harmonic transition-state theory on rev-vdW-DF2 run on the reaction CH3NC(CH3)O* + O* → CH3C(O)NCH2* + OH* on Ir(111) (remark: this method missed its lab check on barriers) finished: log10 of the forward rate constant in s⁻¹ (200 °C, per site at unit coverages) = -2.5, log10 of the forward rate constant in s⁻¹ (300 °C, per site at unit coverages) = 0.1, log10 of the forward rate constant in s⁻¹ (400 °C, per site at unit coverages) = 1.9, log10 of the backward rate constant in s⁻¹ (300 °C, per site at unit coverages) = 2.0
DD-PBE0 on HSE06 geometries run on sapphire (aluminum(III) oxide), N in an interstitial position (N_{i}), q = +2, S = 1/2, approximately C1 symmetry (remark: a lower, rearranged state exists) finished: net spin on all the Al atoms = 0.02 electrons, net spin on all the N atoms = 0.70 electrons, net spin on all the O atoms = 0.28 electrons